According to r²SCAN+rVV10//rev-vdW-DF2, the decomposition of surface-bound CHCCCH to surface-bound CHCCC and hydrogen adatom on Mo(321) (remark: the same calculation in rev-vdW-DF2 missed its lab check) has a forward activation barrier from the adsorbed reactant of 0.66 eV and an Ea,app (from the gas-phase reactant) of -5.52 eV. According to optB88-vdW//rev-vdW-DF2, decomposition of adsorbed CCHCHC(CH)CHC to adsorbed CCHCHCCHC and adsorbed CH on the Ru(0001) surface (remark: the same calculation in rev-vdW-DF2 missed its lab check) has a forward activation barrier from the adsorbed reactant of 0.52 eV.